Simulation summary

We ran r2SCAN+rVV10 on LaSb2 (Cmce) and found that its volume is 30.7 Å³ per atom. We ran DFT (r2SCAN) on a neutral vacancy on the Ti sublattice in Li2Ti3O7 (P21/m) (Ti-rich limit) and found that its formation energy is 12.89 eV. We ran r2SCAN+rVV10 on Bi2In3S7 (C2/m) and found that its computed band gap is 1.36 eV. We ran the study of doping limits (r2SCAN, against HSE06's band edges) on beta-NaFeO2-type MgSiN2 and found that its n-type doping limit below the conduction-band bottom is 0.83 eV and its p-type doping limit above the valence-band top is 0.65 eV. We ran r2SCAN+rVV10 on the (110) surface of Gd4Sb3 (I-43d) and found that its surface energy is 1.16 J/m². We ran the study of adsorption in HSE06+D4 (starting from r2SCAN's structures) on the (010) surface of MgZn2O3 (Imm2) and found that its adsorption energy of CO by HSE06+D4 is -0.48 eV. When SrBiVO5 (Pbca) (element: Li) is calculated with the filling of voids (a learned potential's choice of filling), the Li atoms taken up per formula unit is 0.12. We ran the study of a defect (r2SCAN, against HSE06's band edges) on interstitial Ni in B4C (Cm) and found that its defect's formation energy in mid-gap, under the growth that favours it is 3.05 eV and its interstitial's formation energy in mid-gap, from its element is 2.68 eV. When K2Ag2GeS4 (Fddd) is calculated with DD-r2SCANH with spin-orbit coupling, the computed band gap is 3.47 eV. We ran DFT (r2SCAN) on Zr4SiN2H (Cmcm) and found that its net magnetic moment is 0.00 μB per atom. When an ordered Ga0.5Al0.5Bi(100) slab (I-42d) is calculated with r2SCAN+rVV10, the surface energy is 0.67 J/m². We ran DFT (r2SCAN) on a CoTi4S8(20-1) slab (C2/m) and found that its work function is 4.79 eV. When a neutral vacancy on the vanadium sublattice in SrV2O5 (Pmmn) is calculated with r2SCAN+U, the change of the net moment by a vacancy is 1 μB. When HfSnO4 (Pmn21) (spin-paired calculation) is calculated with DFT (r2SCAN), the formation energy is -2.81 eV per atom. We ran r2SCAN+rVV10 on VS3 (P-1) (spin-paired calculation) and found that its formation energy is -0.74 eV per atom. We ran r2SCAN+U on Ca6Co3RhO12 (R-3) and found that its formation energy is -2.35 eV per atom.